Nb3S4 (P63/m) | PET-MAD-S 1.6 (machine-learned potential) | Hill-averaged shear modulus GH: 52.56 GPa | modulus of elasticity (Hill average): 130.8 GPa | C11: 135.9 GPa | C12: 40.17 GPa | C13: 64.75 GPa | C33: 171.3 GPa
Mn6InSnC2 (P4/mmm) | SevenNet-0 (machine-learned potential) | Hill-averaged shear modulus GH: 45.17 GPa | modulus of elasticity (Hill average): 124.4 GPa | C11: 224.2 GPa | C12: 150.8 GPa | C13: 130.1 GPa | C33: 254.8 GPa
Mg3P2 (P-3m1) | PET-OMat-S (machine-learned potential) | Hill-averaged shear modulus GH: 26.45 GPa | modulus of elasticity (Hill average): 69.42 GPa | C11: 115.7 GPa | C12: 51.95 GPa | C13: 33.00 GPa | C33: 95.14 GPa
Cd3SeTe2 (Imm2) | DFT (PBEsol) | Hill-averaged shear modulus GH: 14.60 GPa | modulus of elasticity (Hill average): 39.50 GPa | νH: 0.353 | vL (polycrystal): 3.332 km s⁻¹ | polycrystalline shear wave velocity: 1.588 km s⁻¹
Al2 As1 In1 P2 (Cm, No. 8) | PET-MAD-S 1.6 (machine-learned potential) | Hill-averaged shear modulus GH: 38.35 GPa | modulus of elasticity (Hill average): 97.16 GPa | νH: 0.267 | HV (empirical estimate): 5.790 GPa | vL (polycrystal): 5.714 km s⁻¹ | polycrystalline shear wave velocity: 3.223 km s⁻¹
sulfur (P3121, No. 152) | RPBE (remark: doubtful: it relaxed to a cell whose proportions differ from the given one's by over 8%) | Hill-averaged shear modulus GH: 4.85 GPa | modulus of elasticity (Hill average): 12.30 GPa | C11: 6.60 GPa | C12: 2.66 GPa | C13: 2.82 GPa; vs experiment: S (Fddd): Young's modulus = 19.5 GPa; S (orthorhombic, Fddd): shear modulus = 5.3 GPa (single crystal, 298 K, isotropic average)
yttrium scandium indium nitride YSc2InN4 (R-3m, No. 166) | PET-MAD-S 1.6+D3(BJ) (machine-learned potential) | Hill-averaged shear modulus GH: 125.0 GPa | modulus of elasticity (Hill average): 305.4 GPa | C11: 363.7 GPa | C12: 98.56 GPa | C13: 85.90 GPa | C33: 380.8 GPa
InBNAs (P3m1) | MACE-MPA-0 (machine-learned potential) | Hill-averaged shear modulus GH: 26.26 GPa | modulus of elasticity (Hill average): 70.37 GPa | C11: 111.5 GPa | C12: 37.72 GPa | C13: 55.55 GPa | C33: 153.6 GPa
ordered GaP0.2As0.4Sb0.4 (Cm, No. 8) | MACE-MPA-0 (machine-learned potential) | Hill-averaged shear modulus GH: 30.23 GPa | modulus of elasticity (Hill average): 76.99 GPa
intermetallic MnCoNi6 (Pmm2, No. 25) | MEAM (force field) | Hill-averaged shear modulus GH: 82.92 GPa | modulus of elasticity (Hill average): 216.7 GPa
ordered Mo0.4W0.6N (P-6m2, No. 187) | PET-OMat-S (machine-learned potential) | Hill-averaged shear modulus GH: 130.2 GPa | modulus of elasticity (Hill average): 347.8 GPa | C11: 576.0 GPa | C12: 210.1 GPa | C13: 255.0 GPa | C33: 580.3 GPa
BaCaZr2O6 (Cmcm) | MACE-MPA-0 (machine-learned potential) | Hill-averaged shear modulus GH: 78.14 GPa | modulus of elasticity (Hill average): 199.2 GPa | νH: 0.275 | vL (polycrystal): 6.942 km s⁻¹ | polycrystalline shear wave velocity: 3.868 km s⁻¹ | Debye temperature from elastic constants: 525.9 K